Simulation summary

crystal, case, functional, remark, "ΔE_seg (bulk Mo substitutional reference, negative = exothermic segregation) [eV]"
Sc at the Σ9 symmetric tilt boundary with GB plane (114) and tilt axis [1-10] in bcc Mo, "substitutional at a Mo site 2.1 Å from the GB plane, one solute per 0.84 nm²", r²SCAN, this method missed its lab check, -0.14
interfacial Mn in the Mo(110)/Si3N4(0001) coincidence interface (beta polymorph of Si3N4), "most compressed Mo site substituted (one solute per 1.05 nm²), 15:2 commensurate cells, misorientation 19.5°, Si3N4 strains 3.6% and 1.5%", r²SCAN, "not checked against measurements; an idealized interface, with no sites tried inside the Si3N4", -0.21
magnesium at the coincidence-lattice interface between the (001) faces of Mo and TiN, "most compressed Mo site substituted (one solute per 0.79 nm²), 8:9 commensurate cells, misorientation 45°, TiN strains -0.7% and -0.7%", r²SCAN, "not checked against measurements; an idealized interface, with no sites tried inside the TiN", -0.01
F at the Mo(110)/TaN(0001) coincidence interface with N-terminated WC-type TaN, "most stable interstitial site, one solute atom per 1.05 nm², matched at 15:14 surface cells, rotated by 0.4°, TaN strained by 1.4% and -0.7%", r²SCAN, "not checked against measurements; an idealized interface, with no sites tried inside the TaN", -2.18